glassy Sb32Si7Te61 was studied in r2SCAN+rVV10 (remark: a learned potential made the glass; this method failed its lab check; its conductivities tend to be low), where its harmonic (Allen-Feldman) thermal conductivity at 100 K equals 0.138 W/m·K, its harmonic (Allen-Feldman) thermal conductivity at 150 K equals 0.143 W/m·K, its harmonic (Allen-Feldman) thermal conductivity at 200 K equals 0.145 W/m·K, its harmonic (Allen-Feldman) thermal conductivity at 250 K equals 0.146 W/m·K, its harmonic (Allen-Feldman) thermal conductivity at 400 K equals 0.147 W/m·K and its harmonic (Allen-Feldman) thermal conductivity at 500 K equals 0.148 W/m·K. glassy Al0.55Hf0.4Sr0.05O1.675 was studied in r2SCAN+rVV10 (remark: a learned potential made the glass; this method failed its lab check; its conductivities tend to be low), where its harmonic (Allen-Feldman) thermal conductivity at 600 K equals 1.09 W/m·K. amorphous Ge30Se42Te28 was studied in r2SCAN+rVV10 (remark: a learned potential made the glass; this method failed its lab check; its conductivities tend to be low), where its harmonic (Allen-Feldman) thermal conductivity at 600 K equals 0.132 W/m·K. Within r2SCAN+rVV10, glassy C0.56H0.44 (2.476 g/cm3) (remark: a learned potential made the glass; the glass is under strong stress; this method failed its lab check; its conductivities tend to be low) is found to have a harmonic (Allen-Feldman) thermal conductivity at 600 K of 2.34 W/m·K. glassy Ge8Sb40Se52 was studied in r2SCAN+rVV10 (remark: a learned potential made the glass; this method failed its lab check; its conductivities tend to be low), where its harmonic (Allen-Feldman) thermal conductivity at 600 K equals 0.156 W/m·K. glassy Ti0.45Ta0.38Ba0.17O2.02 was studied in r2SCAN+rVV10 (remark: a learned potential made the glass; this method failed its lab check; its conductivities tend to be low), where its harmonic (Allen-Feldman) thermal conductivity at 100 K equals 0.351 W/m·K, its harmonic (Allen-Feldman) thermal conductivity at 150 K equals 0.482 W/m·K, its harmonic (Allen-Feldman) thermal conductivity at 200 K equals 0.579 W/m·K, its harmonic (Allen-Feldman) thermal conductivity at 250 K equals 0.650 W/m·K, its harmonic (Allen-Feldman) thermal conductivity at 400 K equals 0.768 W/m·K and its harmonic (Allen-Feldman) thermal conductivity at 500 K equals 0.806 W/m·K. glassy Si0.6Al0.4O1.8 was studied in r2SCAN+rVV10 (remark: a learned potential made the glass; this method failed its lab check; its conductivities tend to be low), where its harmonic (Allen-Feldman) thermal conductivity at 100 K equals 0.435 W/m·K, its harmonic (Allen-Feldman) thermal conductivity at 150 K equals 0.623 W/m·K, its harmonic (Allen-Feldman) thermal conductivity at 200 K equals 0.758 W/m·K, its harmonic (Allen-Feldman) thermal conductivity at 250 K equals 0.857 W/m·K, its harmonic (Allen-Feldman) thermal conductivity at 400 K equals 1.03 W/m·K and its harmonic (Allen-Feldman) thermal conductivity at 500 K equals 1.09 W/m·K. Within r2SCAN+rVV10, glassy Zn0.5Hf0.25Mg0.25O1.25 (remark: a learned potential made the glass; this method failed its lab check; its conductivities tend to be low) is found to have a harmonic (Allen-Feldman) thermal conductivity at 100 K of 0.416 W/m·K, a harmonic (Allen-Feldman) thermal conductivity at 150 K of 0.562 W/m·K, a harmonic (Allen-Feldman) thermal conductivity at 200 K of 0.668 W/m·K, a harmonic (Allen-Feldman) thermal conductivity at 250 K of 0.743 W/m·K, a harmonic (Allen-Feldman) thermal conductivity at 400 K of 0.858 W/m·K and a harmonic (Allen-Feldman) thermal conductivity at 500 K of 0.893 W/m·K. glassy Si0.73Al0.27OxNy (N/(N+O) = 0.2) was studied in r2SCAN+rVV10 (remark: a learned potential made the glass; this method failed its lab check; its conductivities tend to be low), where its harmonic (Allen-Feldman) thermal conductivity at 600 K equals 1.30 W/m·K. glassy As6Ge44Te50 was studied in r2SCAN+rVV10 (remark: a learned potential made the glass; this method failed its lab check; its conductivities tend to be low), where its harmonic (Allen-Feldman) thermal conductivity at 100 K equals 0.154 W/m·K, its harmonic (Allen-Feldman) thermal conductivity at 150 K equals 0.161 W/m·K, its harmonic (Allen-Feldman) thermal conductivity at 200 K equals 0.164 W/m·K, its harmonic (Allen-Feldman) thermal conductivity at 250 K equals 0.165 W/m·K, its harmonic (Allen-Feldman) thermal conductivity at 400 K equals 0.167 W/m·K and its harmonic (Allen-Feldman) thermal conductivity at 500 K equals 0.167 W/m·K. Within r2SCAN+rVV10, amorphous Zr54La31Hf15 oxide (remark: a learned potential made the glass; this method failed its lab check; its conductivities tend to be low) is found to have a harmonic (Allen-Feldman) thermal conductivity at 100 K of 0.436 W/m·K, a harmonic (Allen-Feldman) thermal conductivity at 150 K of 0.600 W/m·K, a harmonic (Allen-Feldman) thermal conductivity at 200 K of 0.717 W/m·K, a harmonic (Allen-Feldman) thermal conductivity at 250 K of 0.797 W/m·K, a harmonic (Allen-Feldman) thermal conductivity at 400 K of 0.919 W/m·K and a harmonic (Allen-Feldman) thermal conductivity at 500 K of 0.955 W/m·K. glassy As30Ge26Te44 was studied in r2SCAN+rVV10 (remark: a learned potential made the glass; this method failed its lab check; its conductivities tend to be low), where its harmonic (Allen-Feldman) thermal conductivity at 600 K equals 0.144 W/m·K. glassy Ga9S9Se82 was studied in r2SCAN+rVV10 (remark: a learned potential made the glass; this method failed its lab check; its conductivities tend to be low), where its harmonic (Allen-Feldman) thermal conductivity at 600 K equals 0.137 W/m·K. Within r2SCAN+rVV10, glassy Si0.11B0.3C0.35N0.24 (2.765 g/cm3) (remark: a learned potential made the glass; this method failed its lab check; its conductivities tend to be low) is found to have a harmonic (Allen-Feldman) thermal conductivity at 100 K of 0.460 W/m·K, a harmonic (Allen-Feldman) thermal conductivity at 150 K of 0.811 W/m·K, a harmonic (Allen-Feldman) thermal conductivity at 200 K of 1.13 W/m·K, a harmonic (Allen-Feldman) thermal conductivity at 250 K of 1.39 W/m·K, a harmonic (Allen-Feldman) thermal conductivity at 400 K of 1.90 W/m·K and a harmonic (Allen-Feldman) thermal conductivity at 500 K of 2.09 W/m·K. glassy As28Sb6Se14Te52 was studied in r2SCAN+rVV10 (remark: a learned potential made the glass; this method failed its lab check; its conductivities tend to be low), where its harmonic (Allen-Feldman) thermal conductivity at 600 K equals 0.136 W/m·K. glassy La0.58Al0.42O1.5 was studied in r2SCAN+rVV10 (remark: a learned potential made the glass; this method failed its lab check; its conductivities tend to be low), where its harmonic (Allen-Feldman) thermal conductivity at 100 K equals 0.386 W/m·K, its harmonic (Allen-Feldman) thermal conductivity at 150 K equals 0.527 W/m·K, its harmonic (Allen-Feldman) thermal conductivity at 200 K equals 0.624 W/m·K, its harmonic (Allen-Feldman) thermal conductivity at 250 K equals 0.691 W/m·K, its harmonic (Allen-Feldman) thermal conductivity at 400 K equals 0.795 W/m·K and its harmonic (Allen-Feldman) thermal conductivity at 500 K equals 0.826 W/m·K. glassy Si0.85Al0.15O1.925 was studied in r2SCAN+rVV10 (remark: a learned potential made the glass; this method failed its lab check; its conductivities tend to be low), where its harmonic (Allen-Feldman) thermal conductivity at 600 K equals 1.15 W/m·K. Within r2SCAN+rVV10, glassy Al0.68Mg0.32O1.34 (remark: a learned potential made the glass; this method failed its lab check; its conductivities tend to be low) is found to have a harmonic (Allen-Feldman) thermal conductivity at 600 K of 1.82 W/m·K. Within r2SCAN+rVV10, glassy Sn0.56Si0.3Al0.14O1.93 (remark: a learned potential made the glass; this method failed its lab check; its conductivities tend to be low) is found to have a harmonic (Allen-Feldman) thermal conductivity at 100 K of 0.362 W/m·K, a harmonic (Allen-Feldman) thermal conductivity at 150 K of 0.486 W/m·K, a harmonic (Allen-Feldman) thermal conductivity at 200 K of 0.573 W/m·K, a harmonic (Allen-Feldman) thermal conductivity at 250 K of 0.635 W/m·K, a harmonic (Allen-Feldman) thermal conductivity at 400 K of 0.736 W/m·K and a harmonic (Allen-Feldman) thermal conductivity at 500 K of 0.769 W/m·K. Within r2SCAN+rVV10, glassy In0.78Ga0.22O1.5 (remark: a learned potential made the glass; this method failed its lab check; its conductivities tend to be low) is found to have a harmonic (Allen-Feldman) thermal conductivity at 100 K of 0.448 W/m·K, a harmonic (Allen-Feldman) thermal conductivity at 150 K of 0.587 W/m·K, a harmonic (Allen-Feldman) thermal conductivity at 200 K of 0.682 W/m·K, a harmonic (Allen-Feldman) thermal conductivity at 250 K of 0.747 W/m·K, a harmonic (Allen-Feldman) thermal conductivity at 400 K of 0.846 W/m·K and a harmonic (Allen-Feldman) thermal conductivity at 500 K of 0.875 W/m·K. Within r2SCAN+rVV10, glassy Ge28Te72 (remark: a learned potential made the glass; this method failed its lab check; its conductivities tend to be low) is found to have a harmonic (Allen-Feldman) thermal conductivity at 600 K of 0.134 W/m·K. Within r2SCAN+rVV10, glassy Ge14Sb16Se53Te17 (remark: a learned potential made the glass; this method failed its lab check; its conductivities tend to be low) is found to have a harmonic (Allen-Feldman) thermal conductivity at 100 K of 0.126 W/m·K, a harmonic (Allen-Feldman) thermal conductivity at 150 K of 0.132 W/m·K, a harmonic (Allen-Feldman) thermal conductivity at 200 K of 0.135 W/m·K, a harmonic (Allen-Feldman) thermal conductivity at 250 K of 0.136 W/m·K, a harmonic (Allen-Feldman) thermal conductivity at 400 K of 0.137 W/m·K and a harmonic (Allen-Feldman) thermal conductivity at 500 K of 0.138 W/m·K. Within r2SCAN+rVV10, glassy Ge0.84Al0.16O1.92 (remark: a learned potential made the glass; this method failed its lab check; its conductivities tend to be low) is found to have a harmonic (Allen-Feldman) thermal conductivity at 600 K of 0.704 W/m·K. glassy Ge0.3As0.4Se0.3 was studied in r2SCAN+rVV10 (remark: a learned potential made the glass; this method failed its lab check; its conductivities tend to be low), where its harmonic (Allen-Feldman) thermal conductivity at 100 K equals 0.163 W/m·K, its harmonic (Allen-Feldman) thermal conductivity at 150 K equals 0.176 W/m·K, its harmonic (Allen-Feldman) thermal conductivity at 200 K equals 0.181 W/m·K, its harmonic (Allen-Feldman) thermal conductivity at 250 K equals 0.184 W/m·K, its harmonic (Allen-Feldman) thermal conductivity at 400 K equals 0.187 W/m·K and its harmonic (Allen-Feldman) thermal conductivity at 500 K equals 0.188 W/m·K. Within r2SCAN+rVV10, glassy Se87Si13 (remark: a learned potential made the glass; this method failed its lab check; its conductivities tend to be low) is found to have a harmonic (Allen-Feldman) thermal conductivity at 100 K of 0.114 W/m·K, a harmonic (Allen-Feldman) thermal conductivity at 150 K of 0.120 W/m·K, a harmonic (Allen-Feldman) thermal conductivity at 200 K of 0.123 W/m·K, a harmonic (Allen-Feldman) thermal conductivity at 250 K of 0.124 W/m·K, a harmonic (Allen-Feldman) thermal conductivity at 400 K of 0.126 W/m·K and a harmonic (Allen-Feldman) thermal conductivity at 500 K of 0.127 W/m·K. Within r2SCAN+rVV10, glassy Sn0.48Zn0.34W0.18O1.84 (remark: a learned potential made the glass; this method failed its lab check; its conductivities tend to be low) is found to have a harmonic (Allen-Feldman) thermal conductivity at 600 K of 0.791 W/m·K. amorphous Sb23Te77 was studied in r2SCAN+rVV10 (remark: a learned potential made the glass; this method failed its lab check; its conductivities tend to be low), where its harmonic (Allen-Feldman) thermal conductivity at 100 K equals 0.151 W/m·K, its harmonic (Allen-Feldman) thermal conductivity at 150 K equals 0.157 W/m·K, its harmonic (Allen-Feldman) thermal conductivity at 200 K equals 0.159 W/m·K, its harmonic (Allen-Feldman) thermal conductivity at 250 K equals 0.160 W/m·K, its harmonic (Allen-Feldman) thermal conductivity at 400 K equals 0.161 W/m·K and its harmonic (Allen-Feldman) thermal conductivity at 500 K equals 0.162 W/m·K. glassy Si0.65La0.35O1.825 was studied in r2SCAN+rVV10 (remark: a learned potential made the glass; this method failed its lab check; its conductivities tend to be low), where its harmonic (Allen-Feldman) thermal conductivity at 600 K equals 0.752 W/m·K. Within r2SCAN+rVV10, glassy La0.5Zr0.5OxNy (N/(N+O) = 0.25) (remark: a learned potential made the glass; this method failed its lab check; its conductivities tend to be low) is found to have a harmonic (Allen-Feldman) thermal conductivity at 100 K of 0.421 W/m·K, a harmonic (Allen-Feldman) thermal conductivity at 150 K of 0.565 W/m·K, a harmonic (Allen-Feldman) thermal conductivity at 200 K of 0.664 W/m·K, a harmonic (Allen-Feldman) thermal conductivity at 250 K of 0.730 W/m·K, a harmonic (Allen-Feldman) thermal conductivity at 400 K of 0.829 W/m·K and a harmonic (Allen-Feldman) thermal conductivity at 500 K of 0.858 W/m·K. amorphous Sb27Sn8Se65 was studied in r2SCAN+rVV10 (remark: a learned potential made the glass; this method failed its lab check; its conductivities tend to be low), where its harmonic (Allen-Feldman) thermal conductivity at 100 K equals 0.154 W/m·K, its harmonic (Allen-Feldman) thermal conductivity at 150 K equals 0.165 W/m·K, its harmonic (Allen-Feldman) thermal conductivity at 200 K equals 0.169 W/m·K, its harmonic (Allen-Feldman) thermal conductivity at 250 K equals 0.171 W/m·K, its harmonic (Allen-Feldman) thermal conductivity at 400 K equals 0.174 W/m·K and its harmonic (Allen-Feldman) thermal conductivity at 500 K equals 0.174 W/m·K. amorphous La41Ti32Hf27 oxide was studied in r2SCAN+rVV10 (remark: a learned potential made the glass; this method failed its lab check; its conductivities tend to be low), where its harmonic (Allen-Feldman) thermal conductivity at 600 K equals 0.900 W/m·K. Within r2SCAN+rVV10, melt-quenched amorphous 29.9In2O3–19.4Ga2O3–34.3SnO2–16.4ZnO (mol%) (remark: a learned potential made the glass; this method failed its lab check; its conductivities tend to be low) is found to have a harmonic (Allen-Feldman) thermal conductivity at 600 K of 0.924 W/m·K.